Computed values

According to r2SCAN+rVV10, triclinic CdMgSi2SbAs3 (P1, No. 1) (remark: doubtful: it includes the strain energy of another functional's geometry) has a ΔE_f of -0.2 eV/atom.

At the HSE06 level, monoclinic Cd4PbS3Se2 (C2/m, No. 12) shows an electron effective mass of 0.26 m_0.

According to PBEsol, Ba4SeTe3 (Cmmm) has a bulk modulus B of 34 GPa.

At the PBEsol level, Heusler InPd2Gd (+1% isotropic strain within the (001) plane) shows a density of electronic states g(E) within roughly 0.2 eV on either side of the Fermi level of 0.567 states/eV per atom, an average Fermi velocity of 6.139 10⁵ m/s, a spin polarization around the Fermi energy of -1.78 %, a highest spin moment of any atom of 6.998 μB, an energy relative to the unstrained structure of 1.248 meV per atom and a ⟨σ_∥⟩ (tension positive) of 1.099 GPa.